DFT results

| Formula | Symmetry | Case | Method | Remark | Result |
|---|---|---|---|---|---|
| WMo2Ge6 | Immm | (010) surface, 8.2 Å film | DFT-PBEsol | - | calculated band gap 0.00 eV |
| FeRh4CuGa2 | P4/mmm | - | DFT-r2SCAN | - | density of states within about 0.4 eV of the Fermi level 0.461 states/eV per atom; spin polarisation near the Fermi level -23.19 %; largest spin moment on one atom 3.451 μB |
| V-phase Sc$_2$AlSi$_2$ | - | - | DFT-PBEsol | - | volume 17.0 Å³ per atom |
| TiPdZnAl | F-43m | neutral Al vacancy, 32-atom cell, from the pure elements | MACE-MPA-0 (machine-learned potential) | - | defect formation energy 1.50 eV |
| NaBi2TaO6 | R3 | neutral Ta-on-Na antisite, 40-atom cell, from the pure elements | DFT-r2SCAN | doubtful | defect formation energy 1.50 eV |
| monoclinic CaBi$_2$O$_4$ | C2/m, No. 12 | (001)-oriented surface, 6.1 Å thick | HSE03 | - | calculated smallest direct gap 3.479 eV |
| rhombohedral La$_8$SnBi$_3$Te$_4$ | R-3m, No. 166 | - | r²SCAN+rVV10 | - | density of states within about 0.4 eV of the Fermi level 0.412 states/eV per atom |
| monoclinic CdBiS$_2$Cl | C2/m, No. 12 | point defect $\mathrm{Bi_{Cd}}^{0}$ (next to 6 S), periodic cell with 30 atoms | DFT-HSE06 | doubtful | net spin moment of the cell 1 μB |
| monoclinic Cd$_3$ZnSe$_2$Te$_2$ | Pm, No. 6 | point defect $\mathrm{In_{Cd}}$ (site 2 of 3), 1/12 substitution | DFT-HSE06 | - | substitution energy 1.20 eV |
| monoclinic Ga$_4$N$_2$PAs | Cm, No. 8 | (010)-oriented surface, 3.5 Å thick | DFT (LDA) | doubtful: it includes the strain energy of another functional's geometry | surface energy 0.39 J/m² |
| monoclinic LaYS$_3$ | P2$_1$/m, No. 11 | (001)-oriented surface, 15.6 Å thick | DFT-r2SCAN | - | surface energy 0.67 J/m² |
| MgScNi | P4/mmm | (110) surface, 9.0 Å film | DFT-PBEsol | - | density of states within about 0.2 eV of the Fermi level 0.740 states/eV per atom |
| monoclinic Zr$_8$N$_3$O$_2$ | C2/m, No. 12 | (110)-oriented surface, 11.0 Å thick | DFT-PBEsol | - | density of states within about 0.2 eV of the Fermi level 0.701 states/eV per atom |
| tetragonal Sc$_2$HfCu | P4/mmm, No. 123 | - | DFT-PBEsol | - | bulk modulus 87 GPa |
| orthorhombic ZrGe | Pnma, No. 62 | point defect $\mathrm{Hf_{Zr}}$, 1/16 substitution | r²SCAN+SOC | doubtful: it includes the strain energy of another functional's geometry | substitution energy 0.39 eV |
| ZrSn4S4Se6 | P3m1 | Sb substituting for Se (site 4 of 6), 1 in 18 | HSE06+D3(BJ) | doubtful | net spin moment of the cell 0.000 μB; largest spin moment on one atom 0.000 μB |
| orthorhombic Sc$_7$Te | Cmcm, No. 63 | point defect $\mathrm{Br_{Te}}$, 1/4 substitution | SevenNet-l3i5 (machine-learned potential) | - | substitution energy 0.62 eV |
| orthorhombic HfP$_2$S$_6$ | Fdd2, No. 43 | point defect $\mathrm{Sn_{P}}$, 1/8 substitution | r²SCAN+D3(BJ)-ATM | - | calculated widest gap near the Fermi level 2.327 eV; calculated gap between filled and empty levels 0.000 eV |
| ZrSe2 | P-6m2 | sheet, 3 layers | HSE06+D3 | - | mean distance to the nearest neighbour 2.697 Å; height between the outermost atoms 16.49 Å; mean spacing of the layers 6.584 Å |
| triclinic Ca$_3$PtZn$_3$ | P-1, No. 2 | point defect $\mathrm{Fe_{Pt}}$, 1/4 substitution | DFT-PBEsol | - | density of states within about 0.4 eV of the Fermi level 0.681 states/eV per atom; spin polarisation near the Fermi level -11.64 %; net spin moment of the cell 1.637 μB; largest spin moment on one atom 2.058 μB |
| cubic Y$_3$Cu$_3$Sb$_4$ | I-43d, No. 220 | point defect $\mathrm{As_{Sb}}$, 1/16 substitution | DFT (LDA) | - | calculated widest gap near the Fermi level 0.285 eV; calculated gap between filled and empty levels 0.285 eV |
| tetragonal YSi$_2$TaO$_8$ | I-4m2, No. 119 | - | DFT-PBEsol | - | hole mass (harmonic mean over directions) 2.417 m_e; shear modulus (Hill average) 98.83 GPa; Young's modulus (Hill average) 257.3 GPa; elastic constant C11 407.8 GPa; elastic constant C12 61.25 GPa; elastic constant C13 138.0 GPa |
| corundum-type V$_2$O$_3$ | - | (11-20)-oriented surface, 9.5 Å thick | DFT-r2SCAN | - | mean distance to the nearest neighbour 1.926 Å; distance between the film's outermost nuclei 9.047 Å; shortest distance between two atoms 1.801 Å |
| Ru5Ni3 | P3m1 | - | DFT-HSE06 | - | density of states within about 0.4 eV of the Fermi level 0.686 states/eV per atom |
| Bi2Sb2S3Te3 | Pm | - | DFT (LDA) | doubtful: the gap is so narrow that the bands may be inverted | mean electron mass 0.15 electron masses |
| orthorhombic NaCuF$_3$ | Pnma, No. 62 | (100)-oriented surface, 5.6 Å thick | r²SCAN+D3(BJ) | - | ionization potential 6.80 eV |
| cubic Ti$_6$Ir$_7$Al$_{16}$ | Fm-3m, No. 225 | point defect $\mathrm{Ga_{Al}}$ (13-fold site), 1/16 substitution | DFT (LDA) | doubtful: it includes the strain energy of another functional's geometry | substitution energy 0.58 eV |
| monoclinic Ba$_2$CaMgPt$_4$Ga$_4$ | C2/m, No. 12 | - | MACE-MPA-0 (machine-learned potential) | - | bulk modulus 62 GPa |
| orthorhombic Rb$_2$MgClBr$_3$ | Immm, No. 71 | (100)-oriented surface, 12.5 Å thick | r²SCAN+D3(BJ) | - | surface energy 0.29 J/m² |
| tetragonal Zr$_4$AuIn$_3$ | P4/mmm, No. 123 | (110)-oriented surface, 4.4 Å thick | DFT-PBEsol | - | surface energy 1.51 J/m² |
| C15 Laves phase TaV$_2$ | - | point defect $\mathrm{Sb_{Ta}}$, 1/8 substitution | DFT-r2SCAN | - | substitution energy 0.22 eV |
| monoclinic PdAu$_2$Sn$_2$Sb$_2$ | C2/m, No. 12 | (110)-oriented surface, 3.9 Å thick | DFT-PBEsol | - | calculated band gap 0.00 eV |